{"formula": "MgZn3Se4", "sg": "P-43m", "case": "As on Zn's site, an ordered alloy, in the growth that favours it most, with chemical potentials relative to the elements of -0.01 eV for As and -1.48 eV for Zn", "xc": "r²SCAN with HSE06 band edges", "remark": "not checked against measurements", "formation energy with the Fermi level at midgap [eV]": 1.40}
{"formula": "cubic AlGa7As8", "sg": "No. 216", "case": "Cd_{Al} center, ordered compound, μ_i set to the pure elements", "xc": "r²SCAN with HSE06 band edges", "remark": "not checked against measurements", "formation energy with the Fermi level at midgap [eV]": 1.24, "thermodynamically stable charge state at E_F = E_VBM + E_g/2 [e]": -1}
{"formula": "cubic Al4Sb3As", "sg": "No. 215", "case": "Be_{Al} center, ordered compound, μ_i set to the pure elements", "xc": "rev-vdW-DF2 with HSE06 band edges", "remark": "not checked against measurements", "formation energy with the Fermi level at midgap [eV]": 0.62, "thermodynamically stable charge state at E_F = E_VBM + E_g/2 [e]": -1}
{"formula": "triclinic Ge4Se3S", "sg": "No. 2", "case": "Sr_{Ge} center, ordered alloy, site 2i, nearest neighbors S ×1 and Se ×2, mean distance 2.53 Å, μ set to pure-element values", "xc": "r²SCAN+rVV10 with HSE06 band edges", "remark": "not converged with the cell's size; not checked against measurements", "formation energy with the Fermi level at midgap [eV]": -3.88, "thermodynamically stable charge state at E_F = E_VBM + E_g/2 [e]": 0.00}
{"formula": "InAl3As4", "sg": "P-43m", "case": "interstitial Ar, an ordered alloy, with the pure elements as reservoirs", "xc": "HSE06", "remark": "a lower state may be missing; not checked against measurements", "formation energy with the Fermi level at midgap [eV]": 4.35, "thermodynamically stable charge state at E_F = E_VBM + E_g/2 [e]": 0.00, "formation energy (charge +2, Fermi level at VBM) [eV]": 3.79, "formation energy (charge 0, Fermi level at VBM) [eV]": 4.35}
{"formula": "c-boron nitride", "case": "Sc_{B} center, Δμ_i = 0 for all elements, relative to the elemental phases", "xc": "r²SCAN with HSE06 band edges", "remark": "not converged with the cell's size; not checked against measurements", "formation energy with the Fermi level at midgap [eV]": 5.85, "thermodynamically stable charge state at E_F = E_VBM + E_g/2 [e]": 0.00}
{"formula": "zircon-type hafnium silicate", "case": "W_{Hf} center, best-case growth conditions for incorporation, μ_W = -0.04 eV and μ_Hf = -5.38 eV with the elemental standard states as zero", "xc": "r²SCAN with HSE06 band edges", "remark": "not checked against measurements", "formation energy with the Fermi level at midgap [eV]": 1.70}
{"formula": "tetragonal AlInP2", "sg": "No. 115", "case": "Ni_{i} center, Δμ_i = 0 for all elements, relative to the elemental phases", "xc": "r²SCAN with HSE06 band edges", "remark": "a lower state may be missing; not checked against measurements", "formation energy with the Fermi level at midgap [eV]": 1.08, "thermodynamically stable charge state at E_F = E_VBM + E_g/2 [e]": 0.00}
{"formula": "galena (lead sulfide)", "case": "C_{i} center, Δμ_i = 0 for all elements, relative to the elemental phases", "xc": "r²SCAN+rVV10 with HSE06 band edges", "remark": "a lower state may be missing; not checked against measurements", "formation energy with the Fermi level at midgap [eV]": 4.42, "thermodynamically stable charge state at E_F = E_VBM + E_g/2 [e]": 0.00}
{"formula": "rhombohedral YOF", "sg": "R-3m", "case": "Ba on Y's site, with the pure elements as reservoirs", "xc": "r²SCAN with HSE06 band edges", "remark": "not checked against measurements", "formation energy with the Fermi level at midgap [eV]": 3.56, "thermodynamically stable charge state at E_F = E_VBM + E_g/2 [e]": -1}
{"formula": "monoclinic Al7BN8", "sg": "No. 8", "case": "Co_{Al} center, ordered alloy, Wyckoff position 4b coordinated by 4 N atoms at 1.90 Å on average, using elemental reservoirs", "xc": "r²SCAN with HSE06 band edges", "remark": "not checked against measurements", "formation energy with the Fermi level at midgap [eV]": 4.20, "thermodynamically stable charge state at E_F = E_VBM + E_g/2 [e]": -1}
{"formula": "cubic AlGa3P4", "sg": "No. 215", "case": "Pt_{i} center, ordered compound, μ_i set to the pure elements", "xc": "r²SCAN with HSE06 band edges", "remark": "a lower state may be missing; not checked against measurements", "formation energy with the Fermi level at midgap [eV]": 1.86, "thermodynamically stable charge state at E_F = E_VBM + E_g/2 [e]": 0.00}
{"formula": "cristobalite-like germanium diselenide", "sg": "No. 122", "case": "I_{Se} center, Δμ_i = 0 for all elements, relative to the elemental phases", "xc": "HSE06", "remark": "not checked against measurements", "formation energy with the Fermi level at midgap [eV]": 1.07, "thermodynamically stable charge state at E_F = E_VBM + E_g/2 [e]": 1, "formation energy (charge +1, Fermi level at VBM) [eV]": -0.15, "formation energy (charge -1, Fermi level at VBM) [eV]": 2.79}
{"formula": "orthorhombic silicon carbodiimide nitride", "sg": "No. 41", "case": "Be_{Si} center, Δμ_i = 0 for all elements, relative to the elemental phases", "xc": "r²SCAN with HSE06 band edges", "remark": "not checked against measurements", "formation energy with the Fermi level at midgap [eV]": 1.64, "thermodynamically stable charge state at E_F = E_VBM + E_g/2 [e]": -2}
{"formula": "ferroelectric LiNbO3", "sg": "R3c", "case": "Au on Nb's site, with the pure elements as reservoirs", "xc": "r²SCAN with HSE06 band edges", "remark": "not checked against measurements", "formation energy with the Fermi level at midgap [eV]": 11.59, "thermodynamically stable charge state at E_F = E_VBM + E_g/2 [e]": 0.00}
{"formula": "monoclinic Al7ScN8", "sg": "No. 8", "case": "Sr_{Al} center, ordered alloy, Wyckoff position 2a, coordinated by 4 N at an average distance of 1.91 Å, chemical potentials referenced to the elemental phases", "xc": "rev-vdW-DF2 with HSE06 band edges", "remark": "not converged with the cell's size; not checked against measurements", "formation energy with the Fermi level at midgap [eV]": 3.74, "thermodynamically stable charge state at E_F = E_VBM + E_g/2 [e]": -1}
{"formula": "rhombohedral bismuth selenide", "sg": "No. 166", "case": "Zr_{Bi} center, Δμ_i = 0 for all elements, relative to the elemental phases", "xc": "rev-vdW-DF2 with HSE06 band edges", "remark": "not checked against measurements", "formation energy with the Fermi level at midgap [eV]": -2.80, "thermodynamically stable charge state at E_F = E_VBM + E_g/2 [e]": 1}
{"formula": "cubic Al8SbAs7", "sg": "No. 216", "case": "Fe_{Al} center, ordered alloy, 16e Wyckoff site, As3Sb1 coordination, average bond length 2.49 Å, chemical potentials of the pure elements", "xc": "r²SCAN with HSE06 band edges", "remark": "not checked against measurements", "formation energy with the Fermi level at midgap [eV]": 1.88, "thermodynamically stable charge state at E_F = E_VBM + E_g/2 [e]": 0.00}
{"formula": "MgZnO2", "sg": "Pmc21", "case": "Mo on Mg's site, an ordered alloy, with the pure elements as reservoirs", "xc": "HSE06", "remark": "a hybrid suits this metal reservoir poorly; not checked against measurements", "formation energy with the Fermi level at midgap [eV]": 2.44, "thermodynamically stable charge state at E_F = E_VBM + E_g/2 [e]": 2, "formation energy (charge +4, Fermi level at VBM) [eV]": -3.25, "formation energy (charge +3, Fermi level at VBM) [eV]": -2.66, "formation energy (charge +2, Fermi level at VBM) [eV]": -1.42, "formation energy (charge +1, Fermi level at VBM) [eV]": 2.22}
{"formula": "tetragonal AlGaSb2", "sg": "No. 115", "case": "Se_{Sb} center, ordered compound, μ_i set to the pure elements", "xc": "rev-vdW-DF2 with HSE06 band edges", "remark": "not checked against measurements", "formation energy with the Fermi level at midgap [eV]": -0.56, "thermodynamically stable charge state at E_F = E_VBM + E_g/2 [e]": 1}
{"formula": "cubic AlIn3As4", "sg": "No. 215", "case": "Rh_{In} center, ordered compound, μ_i set to the pure elements", "xc": "HSE06", "remark": "a hybrid suits this metal reservoir poorly; not checked against measurements", "formation energy with the Fermi level at midgap [eV]": 1.45, "thermodynamically stable charge state at E_F = E_VBM + E_g/2 [e]": 0.00, "formation energy (charge +2, Fermi level at VBM) [eV]": 1.11, "formation energy (charge +1, Fermi level at VBM) [eV]": 1.14, "formation energy (charge 0, Fermi level at VBM) [eV]": 1.45, "formation energy (charge -1, Fermi level at VBM) [eV]": 2.31}
{"formula": "orthorhombic Sb2Se3", "sg": "Pnma", "case": "interstitial Ar, with the pure elements as reservoirs", "xc": "rev-vdW-DF2 with HSE06 band edges", "remark": "a lower state may be missing; not converged with the cell's size; not checked against measurements", "formation energy with the Fermi level at midgap [eV]": 1.62, "thermodynamically stable charge state at E_F = E_VBM + E_g/2 [e]": 0.00}
{"formula": "luzonite-type AlGa3As4", "case": "C_{As} center, ordered compound, μ_i set to the pure elements", "xc": "HSE06", "remark": "not checked against measurements", "formation energy with the Fermi level at midgap [eV]": 2.34, "thermodynamically stable charge state at E_F = E_VBM + E_g/2 [e]": -1, "formation energy (charge -1, Fermi level at VBM) [eV]": 3.18}
{"formula": "cubic Al3GaP4", "sg": "No. 215", "case": "Na_{Al} center, ordered compound, μ_i set to the pure elements", "xc": "r²SCAN with HSE06 band edges", "remark": "not checked against measurements", "formation energy with the Fermi level at midgap [eV]": 3.38, "thermodynamically stable charge state at E_F = E_VBM + E_g/2 [e]": -1}
{"formula": "FeSi-type ruthenium monosilicide", "case": "Li_{i} center, Δμ_i = 0 for all elements, relative to the elemental phases", "xc": "HSE06", "remark": "an unsure finite-size correction; a lower state may be missing; not checked against measurements", "formation energy with the Fermi level at midgap [eV]": 2.68, "thermodynamically stable charge state at E_F = E_VBM + E_g/2 [e]": 1, "formation energy (charge +1, Fermi level at VBM) [eV]": 2.31, "formation energy (charge 0, Fermi level at VBM) [eV]": 2.79}
{"formula": "zinc-blende aluminum arsenide", "sg": "No. 216", "case": "Re_{Al} center, Δμ_i = 0 for all elements, relative to the elemental phases", "xc": "HSE06", "remark": "a hybrid suits this metal reservoir poorly; not checked against measurements", "formation energy with the Fermi level at midgap [eV]": 3.93, "thermodynamically stable charge state at E_F = E_VBM + E_g/2 [e]": 0.00, "formation energy (charge +2, Fermi level at VBM) [eV]": 2.98, "formation energy (charge +1, Fermi level at VBM) [eV]": 3.19, "formation energy (charge 0, Fermi level at VBM) [eV]": 3.93, "formation energy (charge -1, Fermi level at VBM) [eV]": 5.91}
{"formula": "cubic cadmium telluride", "case": "Li_{Cd} center, Δμ_i = 0 for all elements, relative to the elemental phases", "xc": "HSE06", "remark": "not checked against measurements", "formation energy with the Fermi level at midgap [eV]": -0.39, "thermodynamically stable charge state at E_F = E_VBM + E_g/2 [e]": -1, "formation energy (charge -1, Fermi level at VBM) [eV]": 0.39}
{"formula": "rhombohedral barium titanate", "sg": "No. 160", "case": "Mg_{Ba} center, Δμ_i = 0 for all elements, relative to the elemental phases", "xc": "rev-vdW-DF2 with HSE06 band edges", "remark": "not checked against measurements", "formation energy with the Fermi level at midgap [eV]": 2.78, "thermodynamically stable charge state at E_F = E_VBM + E_g/2 [e]": 0.00}
{"formula": "monoclinic Al3YN4", "sg": "No. 8", "case": "K_{Al} center, ordered alloy, Wyckoff position 2a, coordinated by 4 N at an average distance of 1.95 Å, chemical potentials referenced to the elemental phases", "xc": "rev-vdW-DF2 with HSE06 band edges", "remark": "not checked against measurements", "formation energy with the Fermi level at midgap [eV]": 5.75, "thermodynamically stable charge state at E_F = E_VBM + E_g/2 [e]": -2}
{"formula": "normal spinel magnesium aluminate", "case": "Zn_{i} center, Δμ_i = 0 for all elements, relative to the elemental phases", "xc": "rev-vdW-DF2 with HSE06 band edges", "remark": "a lower state may be missing; not checked against measurements", "formation energy with the Fermi level at midgap [eV]": 3.99, "thermodynamically stable charge state at E_F = E_VBM + E_g/2 [e]": 2}
{"formula": "Aurivillius-phase SrBi2Ta2O9", "sg": "Cmc21", "case": "Al on Sr's site, with the pure elements as reservoirs", "xc": "HSE06", "remark": "not checked against measurements", "formation energy with the Fermi level at midgap [eV]": 1.58, "thermodynamically stable charge state at E_F = E_VBM + E_g/2 [e]": 1, "formation energy (charge +1, Fermi level at VBM) [eV]": -0.30}
{"formula": "rhombohedral antimony telluride", "sg": "No. 166", "case": "Co_{i} center, Δμ_i = 0 for all elements, relative to the elemental phases", "xc": "rev-vdW-DF2 with HSE06 band edges", "remark": "an unsure finite-size correction; a lower state may be missing; not checked against measurements", "formation energy with the Fermi level at midgap [eV]": 1.00, "thermodynamically stable charge state at E_F = E_VBM + E_g/2 [e]": -1}